Calculated properties

Q: What does r2SCAN+rVV10 give for the reaction AsHC(CH3)3* → AsH* + H* + CH2C(CH3)2(g) (β-hydride elimination; the group's β H atom goes to a surface Ge atom that is two bonds from its site) at the two atoms of one dimer (Ge-AsHC(CH3)3 and Ge-H) on clean Ge(001)-(2×1) apart from the reaction site (2.56 nm² supercell)?
A: The zero-point correction to the activation barrier is -0.18 eV and the change in zero-point energy on reaction to the separated products is -0.19 eV.

Q: What does TASK on r2SCAN geometries give for Zn2SnO4 (P4122) with 12.5% of the Zn sites occupied by Ta (3.1×10²¹ cm⁻³) (neutral dopant in a periodic supercell, site coordinated by 6 O, undoped r2SCAN lattice parameters, site symmetry 1, without SOC) (remark: not checked against measurements; its carriers are neither clearly free nor bound; the conduction band edge is ill-defined)?
A: The shift ΔE of the lowest CBM-derived majority-spin level upon doping is -1.644 eV, the spectral weight carried by the lowest component of the split majority-spin conduction band edge is 38 %, the doping-induced shift of the second-lowest sublevel of the split conduction band edge (majority spin) is 0.721 eV and the second-lowest split CB-edge level spectral weight, majority spin is 48 %.

Q: What does PBEsol on r2SCAN geometries give for one impact of a neutral 25 eV Ar atom on Si(100)-(2×1), with one H on each dimer atom, after adding 5.1 HF per nm² (straight down the normal, aimed 1.55 Å off the F atom sitting 0.4 Å above the top and 1.44 Å off the Si atom sitting 0.5 Å below the top, slab at 0 K) (remark: not checked against measurements; a longer run might end differently; one trajectory, not a mean)?
A: The net energy change of the relaxed slab plus any departed species at rest, relative to the pristine slab and the free projectile is 0.53 eV.

Q: What does r2SCAN+rVV10 give for polar o-Hf0.75Zr0.25O2 with 12.5% of the cations replaced by Y and 3.12% of the O sites left vacant as compensation (mechanically free, single Hf21Zr7Y4O62 SQS, monodomain, long axis as 1, polarization as 3, sign of P taken from the fluorite reference) (remark: not checked against measurements)?
A: The elastic tensor component C11 is 347 GPa, the elastic tensor component C22 is 384 GPa, the elastic tensor component C33 is 389 GPa, the elastic tensor component C23 is 133 GPa, the elastic tensor component C13 is 118 GPa and the elastic tensor component C12 is 149 GPa.

Task: estimate the r2SCAN+rVV10//rev-vdW-DF2 result for the reaction H2* + Cl* → HCl* + H* on Si-terminated Mo3Si(110) precovered with 8.9 Cl per nm² (supercell area of 1.35 nm²) (remark: not checked against measurements; the layer rearranges into a higher form than its reference, and a lower one may exist).
Answer: reaction energy with each species adsorbed separately -0.74 eV

Task: estimate the PBEsol ΔSCF on r2SCAN geometries result for Te on As's site next to Zn on Ga's site in CuAu-I ordered InGaAs2 (space group P-4m2) (In and Ga in alternate (001) planes (the real alloy is mostly random), charge 0, atom: Zn with 3 As at 2.43 to 2.44 Å and 1 Te at 2.74 Å, part of the defect) (remark: such values missed their lab check, which had only other elements; one k-point can split like atoms by about 0.3 eV).
Answer: ΔE_B(Zn 2p) relative to Zn_Ga (q = -1) 0.39 eV

Q: What does DFT-r2SCAN give for Ti substituting for Si at the coincidence interface of tetragonal MoSi2(110) with Si-terminated 3C-SiC(111) (most stable site, one solute atom per 0.71 nm², matched at 4:9 surface cells, rotated by 0.1°, SiC strained by -2% and -2.3%) (remark: an idealized interface, with no sites tried inside the SiC)?
A: The nearest C neighbor distance of the Ti solute is 2.39 angstrom, the nearest Si neighbor distance of the Ti solute is 2.58 angstrom, the nearest Mo neighbor distance of the Ti solute is 2.64 angstrom, the Bader charge of solute Ti is 1.33 e, the Hirshfeld spin moment of the Ti solute is 0.00 μ_B and the Voronoi atomic volume of segregated Ti is 14.2 Å³.

Task: estimate the DFT-r2SCAN result for a single O vacancy in the near-interface region of an amorphous Al2O3/(-201)-oriented β-Ga2O3 structure (3.7 Å into the amorphous Al2O3 from interface 1, at a site bonded to 3 Al, Fermi level at the VBM of β-Ga2O3, against O2 molecules) (remark: one site in one model; a lower structure may be missing; not checked against measurements).
Answer: formation energy of the +2 charge state 0.36 eV